LiCaCrF6 in P-31c; r2SCAN+U; bulk elastic modulus: 71 GPa
FeMnNb6 in I4/mmm; r²SCAN; bulk elastic modulus: 142 GPa
monocarboaluminate (Ca4Al2(CO3)(OH)12·5H2O); r2SCAN+rVV10; bulk elastic modulus: 47 GPa
ZnCa2Sb2 in Pnma; r2SCAN+rVV10; bulk elastic modulus: 39 GPa
C7H7BrN2O in P21; r2SCAN+rVV10; bulk elastic modulus: 14 GPa
Cu6Ba2As5 in I4/mmm; r²SCAN; bulk elastic modulus: 69 GPa
Mo3W2Ta in P4/mmm; r²SCAN; bulk elastic modulus: 278 GPa
Rh9Y4Si5 in R-3m; r²SCAN; bulk elastic modulus: 176 GPa
C12H16BN6NaS3 in P-1; r2SCAN+rVV10; bulk elastic modulus: 13 GPa
C32H24Br4N8O10Zn in P-1; r2SCAN+rVV10; bulk elastic modulus: 20 GPa
Ga6Pd4Ba in P-6m2; r²SCAN; bulk elastic modulus: 102 GPa
B2 CdAu in Pm-3m; r²SCAN; bulk elastic modulus: 107 GPa
Ni2Mn3TiP6O24 in P1; r2SCAN+U; bulk elastic modulus: 142 GPa
Pd12VZr3 in P4/mmm; r²SCAN; bulk elastic modulus: 183 GPa
Ir3Ni2La in P6/mmm; r²SCAN; bulk elastic modulus: 214 GPa
K2La2O7B2 in P21/c; r²SCAN; bulk elastic modulus: 81 GPa
Ca2Au2Bi in Cmmm; r2SCAN+rVV10; bulk elastic modulus: 57 GPa
RuIn3 in P42/mnm; r²SCAN; bulk elastic modulus: 94 GPa
V2O5 in Pnma; r2SCAN+rVV10; bulk elastic modulus: 26 GPa; vs expt.: V2O5 (Pmmn): bulk modulus = 50 GPa
In2F3 in P-1; r²SCAN; bulk elastic modulus: 33 GPa
Ca2SiS4 in Pnma; r²SCAN; bulk elastic modulus: 46 GPa
CuCoZr4P2 in Pm; r²SCAN; bulk elastic modulus: 152 GPa
Rh2P in Fm-3m; r²SCAN; bulk elastic modulus: 247 GPa
Ta2MoCo in P4/mmm; r²SCAN; bulk elastic modulus: 223 GPa